a-In–Ga–Zn–O with cation ratio In:Ga:Zn = 1:1:2, Zn atom (bonded to 4 O; 3.00 Å from the defect) at an O vacancy holding two H (charge 0; as two H on metals; the missing O was bonded to 1 In and 3 Zn; nearest metals Zn at 1.8 Å, In at 2.1 Å, Zn at 2.1 Å, Zn at 2.6 Å and Zn at 3.5 Å); r²SCAN (remark: not checked against measurements; a learned potential made the glass; with the core hole its sign may differ); initial-state zinc 1s core-electron binding energy minus its mean value in the film without defects: -0.02 eV; initial-state Zn 1s core-level binding energy shift relative to the same atom in the defect-free structure: 0.04 eV
a-In–Ga–Zn–O with cation ratio In:Ga:Zn = 3:1:2, Zn atom (bonded to 4 O; 3.79 Å from the defect) at an O vacancy holding one H (charge +1; as H on metal; the missing O was bonded to 2 In, 1 Ga and 1 Zn; nearest metals Zn at 1.8 Å, In at 2.0 Å, In at 2.1 Å, Ga at 2.8 Å and Ga at 3.5 Å); r²SCAN (remark: not checked against measurements; a learned potential made the glass; without the cell's charged background, about 0.2 eV higher per unit of positive charge; with the core hole its sign may differ); initial-state zinc 1s core-electron binding energy minus its mean value in the film without defects: -0.12 eV; initial-state Zn 1s core-level binding energy shift relative to the same atom in the defect-free structure: -0.02 eV
amorphous InGaZnO$_4$, Zn atom (bonded to 4 O; 3.42 Å from the defect) at an O vacancy holding one H (charge +1; as H on metal; the missing O was bonded to 2 In, 1 Ga and 1 Zn; nearest metals Ga at 2.0 Å, In at 2.3 Å, Zn at 2.3 Å, In at 2.4 Å and Zn at 3.3 Å); r²SCAN (remark: not checked against measurements; a learned potential made the glass; without the cell's charged background, about 0.2 eV higher per unit of positive charge; with the core hole its sign may differ); initial-state zinc 1s core-electron binding energy minus its mean value in the film without defects: 0.10 eV; initial-state Zn 1s core-level binding energy shift relative to the same atom in the defect-free structure: 0.03 eV
a-In–Ga–Zn–O with cation ratio In:Ga:Zn = 5:1:3, Zn atom (bonded to 5 O; to 4 O without the defect; 3.30 Å from the defect) at interstitial H (charge -1; as a hydroxyl; nearest metals Zn at 2.7 Å, In at 2.8 Å, In at 2.8 Å, In at 2.8 Å and Zn at 2.9 Å); r²SCAN (remark: not checked against measurements; a learned potential made the glass; it may ionize in a larger cell; metals trap two of the electrons, and in HSE06 such forms are almost never as stable as charge +1; includes a lasting rearrangement of the glass; without the cell's charged background, about 0.2 eV higher per unit of positive charge; with the core hole its sign may differ); initial-state zinc 1s core-electron binding energy minus its mean value in the film without defects: -0.56 eV; initial-state Zn 1s core-level binding energy shift relative to the same atom in the defect-free structure: -0.31 eV
a-In–Ga–Zn–O with cation ratio In:Ga:Zn = 5:1:6, Zn atom (with a share of the trapped electrons; neighbours O at 1.99, 2.00 and 2.01 Å; nearest metal Ga at 2.54 Å; 1.72 Å from the defect) at an O vacancy (charge 0; the missing O was bonded to 1 In, 1 Ga and 1 Zn; nearest metals Ga at 1.5 Å, Zn at 1.7 Å, In at 2.4 Å, Zn at 3.2 Å and In at 3.7 Å); r²SCAN (remark: not checked against measurements; a learned potential made the glass; with the core hole its sign may differ); initial-state zinc 1s core-electron binding energy minus its mean value in the film without defects: 0.35 eV; initial-state Zn 1s core-level binding energy shift relative to the same atom in the defect-free structure: 0.66 eV
amorphous gallium-zinc oxide (1:5 Ga:Zn), Zn atom (bonded to 4 O; 2.51 Å from the defect) at an O vacancy holding two H (charge +2; as one H on metal and a hydroxyl; the missing O was bonded to 4 Zn; nearest metals Zn at 2.1 Å, Zn at 2.2 Å, Zn at 2.3 Å, Zn at 2.8 Å and Zn at 3.7 Å); r²SCAN (remark: not checked against measurements; a learned potential made the glass; without the cell's charged background, about 0.2 eV higher per unit of positive charge; with the core hole its sign may differ); initial-state zinc 1s core-electron binding energy minus its mean value in the film without defects: 0.17 eV; initial-state Zn 1s core-level binding energy shift relative to the same atom in the defect-free structure: 0.37 eV
a-In–Ga–Zn–O with cation ratio In:Ga:Zn = 1:1:4, Zn atom (bonded to 4 O; 2.74 Å from the defect) at interstitial H (charge -1; as a hydroxyl; nearest metals Zn at 2.2 Å, Zn at 2.7 Å, In at 2.7 Å, Zn at 2.7 Å and Zn at 2.8 Å); r²SCAN (remark: not checked against measurements; a learned potential made the glass; it may ionize in a larger cell; metals trap two of the electrons, and in HSE06 such forms are almost never as stable as charge +1; without the cell's charged background, about 0.2 eV higher per unit of positive charge; with the core hole its sign may differ); initial-state zinc 1s core-electron binding energy minus its mean value in the film without defects: -0.10 eV; initial-state Zn 1s core-level binding energy shift relative to the same atom in the defect-free structure: -0.30 eV
a-In–Ga–Zn–O with cation ratio In:Ga:Zn = 10:1:1, Zn atom (bonded to 4 O; 3.76 Å from the defect) at an O vacancy (charge +2; the missing O was bonded to 2 In and 1 Ga; nearest metals In at 2.0 Å, In at 2.2 Å, Ga at 2.3 Å, In at 3.6 Å and Zn at 3.8 Å); r²SCAN (remark: not checked against measurements; a learned potential made the glass; includes a lasting rearrangement of the glass; without the cell's charged background, about 0.2 eV higher per unit of positive charge; with the core hole its sign may differ); initial-state zinc 1s core-electron binding energy minus its mean value in the film without defects: -0.23 eV; initial-state Zn 1s core-level binding energy shift relative to the same atom in the defect-free structure: 0.00 eV
a-In–Ga–Zn–O with cation ratio In:Ga:Zn = 1:3:6, Zn atom (bonded to 4 O; 2.94 Å from the defect) at an O vacancy holding two H (charge +2; as one H on metal and a hydroxyl; the missing O was bonded to 1 Ga and 3 Zn; nearest metals Ga at 1.8 Å, Zn at 2.1 Å, Zn at 2.3 Å, Zn at 2.8 Å and Zn at 3.3 Å); r²SCAN (remark: not checked against measurements; a learned potential made the glass; the structure isn't a minimum in HSE06; without the cell's charged background, about 0.2 eV higher per unit of positive charge; with the core hole its sign may differ); initial-state zinc 1s core-electron binding energy minus its mean value in the film without defects: 0.35 eV; initial-state Zn 1s core-level binding energy shift relative to the same atom in the defect-free structure: 0.32 eV
amorphous In-Zn oxide (In:Zn = 2:1), Zn atom (neighbours O at 1.81, 1.86 and 1.98 Å; nearest metal Zn at 2.86 Å; 2.28 Å from the defect) at an O vacancy (charge +2; the missing O was bonded to 1 In and 3 Zn; nearest metals Zn at 2.0 Å, Zn at 2.0 Å, Zn at 2.3 Å, In at 2.7 Å and In at 3.3 Å); r²SCAN (remark: not checked against measurements; a learned potential made the glass; without the cell's charged background, about 0.2 eV higher per unit of positive charge; with the core hole its sign may differ); initial-state zinc 1s core-electron binding energy minus its mean value in the film without defects: 1.10 eV; initial-state Zn 1s core-level binding energy shift relative to the same atom in the defect-free structure: 1.19 eV
amorphous indium-zinc oxide (1:3 In:Zn), Zn atom (bonded to 4 O; 3.44 Å from the defect) at interstitial H (charge +1; as a hydroxyl; nearest metals Zn at 2.5 Å, Zn at 2.5 Å, Zn at 2.5 Å, Zn at 2.6 Å and Zn at 2.7 Å); r²SCAN (remark: not checked against measurements; a learned potential made the glass; without the cell's charged background, about 0.2 eV higher per unit of positive charge; with the core hole its sign may differ); initial-state zinc 1s core-electron binding energy minus its mean value in the film without defects: -0.38 eV; initial-state Zn 1s core-level binding energy shift relative to the same atom in the defect-free structure: 0.00 eV
amorphous indium-zinc oxide (1:1 In:Zn), Zn atom (bonded to 4 O; 3.84 Å from the defect) at an O vacancy holding two H (charge +2; as one H on metal and a hydroxyl; the missing O was bonded to 2 In and 1 Zn; nearest metals Zn at 1.9 Å, In at 2.0 Å, In at 2.3 Å, In at 3.2 Å and In at 3.4 Å); r²SCAN (remark: not checked against measurements; a learned potential made the glass; without the cell's charged background, about 0.2 eV higher per unit of positive charge; with the core hole its sign may differ); initial-state zinc 1s core-electron binding energy minus its mean value in the film without defects: 0.35 eV; initial-state Zn 1s core-level binding energy shift relative to the same atom in the defect-free structure: 0.13 eV
a-In–Ga–Zn–O with cation ratio In:Ga:Zn = 4:2:3, Zn atom (neighbours O at 1.93, 1.98, 1.99 and 2.02 Å; nearest metal Zn at 3.08 Å), non-defective cell, melt-quench realization 3; r²SCAN (remark: not checked against measurements; a learned potential made the glass); initial-state zinc 1s core-electron binding energy minus its mean value in the film without defects: -0.40 eV
a-In–Ga–Zn–O with cation ratio In:Ga:Zn = 2:1:3, Zn atom (bonded to 4 O; 3.49 Å from the defect) at interstitial H (charge +1; as a hydroxyl; nearest metals In at 2.3 Å, Zn at 2.5 Å, In at 2.6 Å, Zn at 3.0 Å and In at 3.1 Å); r²SCAN (remark: not checked against measurements; a learned potential made the glass; without the cell's charged background, about 0.2 eV higher per unit of positive charge; with the core hole its sign may differ); initial-state zinc 1s core-electron binding energy minus its mean value in the film without defects: -0.02 eV; initial-state Zn 1s core-level binding energy shift relative to the same atom in the defect-free structure: 0.07 eV
a-In–Ga–Zn–O with cation ratio In:Ga:Zn = 2:1:1, Zn atom (bonded to 5 O; 3.45 Å from the defect) at interstitial H (charge -1; as H on metal; nearest metals Zn at 1.6 Å, Ga at 1.8 Å, In at 3.0 Å, In at 3.2 Å and Zn at 3.3 Å); r²SCAN (remark: not checked against measurements; a learned potential made the glass; usually not the lowest form at this charge; without the cell's charged background, about 0.2 eV higher per unit of positive charge; with the core hole its sign may differ); initial-state zinc 1s core-electron binding energy minus its mean value in the film without defects: -0.22 eV; initial-state Zn 1s core-level binding energy shift relative to the same atom in the defect-free structure: -0.21 eV
amorphous indium-zinc oxide (1:2 In:Zn), Zn atom (bonded to 4 O; 3.80 Å from the defect) at interstitial H (charge -1; as H on metal; nearest metals Zn at 1.7 Å, Zn at 1.8 Å, In at 2.1 Å, Zn at 3.1 Å and Zn at 3.7 Å); r²SCAN (remark: not checked against measurements; a learned potential made the glass; usually not the lowest form at this charge; without the cell's charged background, about 0.2 eV higher per unit of positive charge; with the core hole its sign may differ); initial-state zinc 1s core-electron binding energy minus its mean value in the film without defects: -0.21 eV; initial-state Zn 1s core-level binding energy shift relative to the same atom in the defect-free structure: -0.14 eV
a-In–Ga–Zn–O with cation ratio In:Ga:Zn = 1:3:2, Zn atom (bonded to 4 O; 3.23 Å from the defect) at an O vacancy holding one H (charge -1; as H on metal; the missing O was bonded to 2 In and 1 Ga; nearest metals Ga at 1.8 Å, In at 1.8 Å, In at 2.0 Å, Ga at 3.2 Å and Ga at 3.2 Å); r²SCAN (remark: not checked against measurements; a learned potential made the glass; it may ionize in a larger cell; metals trap two of the electrons, and in HSE06 such forms are almost never as stable as charge +1; without the cell's charged background, about 0.2 eV higher per unit of positive charge; with the core hole its sign may differ); initial-state zinc 1s core-electron binding energy minus its mean value in the film without defects: 0.17 eV; initial-state Zn 1s core-level binding energy shift relative to the same atom in the defect-free structure: 0.01 eV
amorphous gallium-zinc oxide (2:1 Ga:Zn), Zn atom (bonded to 4 O; 3.14 Å from the defect) at an O vacancy (charge +2; the missing O was bonded to 1 Ga and 2 Zn; nearest metals Ga at 1.9 Å, Zn at 2.9 Å, Ga at 2.9 Å, Zn at 3.0 Å and Zn at 3.1 Å); r²SCAN (remark: not checked against measurements; a learned potential made the glass; without the cell's charged background, about 0.2 eV higher per unit of positive charge; with the core hole its sign may differ); initial-state zinc 1s core-electron binding energy minus its mean value in the film without defects: 0.38 eV; initial-state Zn 1s core-level binding energy shift relative to the same atom in the defect-free structure: 0.39 eV
amorphous gallium-zinc oxide (1:1 Ga:Zn), Zn atom (bonded to 4 O; 3.82 Å from the defect) at an O vacancy holding one H (charge -1; as H on metal; the missing O was bonded to 2 Ga and 2 Zn; nearest metals Ga at 1.3 Å, Zn at 1.8 Å, Zn at 2.1 Å, Zn at 3.2 Å and Zn at 3.4 Å); r²SCAN (remark: not checked against measurements; a learned potential made the glass; metals trap two of the electrons, and in HSE06 such forms are almost never as stable as charge +1; without the cell's charged background, about 0.2 eV higher per unit of positive charge; with the core hole its sign may differ); initial-state zinc 1s core-electron binding energy minus its mean value in the film without defects: -0.05 eV; initial-state Zn 1s core-level binding energy shift relative to the same atom in the defect-free structure: 0.07 eV
amorphous In-Zn oxide (In:Zn = 1:5), Zn atom (bonded to 5 O; to 4 O without the defect; 2.57 Å from the defect) at interstitial H (charge +1; as a hydroxyl; nearest metals Zn at 2.4 Å, Zn at 2.5 Å, Zn at 2.6 Å, Zn at 2.6 Å and Zn at 2.7 Å); r²SCAN (remark: not checked against measurements; a learned potential made the glass; includes a lasting rearrangement of the glass; without the cell's charged background, about 0.2 eV higher per unit of positive charge; with the core hole its sign may differ); initial-state zinc 1s core-electron binding energy minus its mean value in the film without defects: -0.18 eV; initial-state Zn 1s core-level binding energy shift relative to the same atom in the defect-free structure: 0.07 eV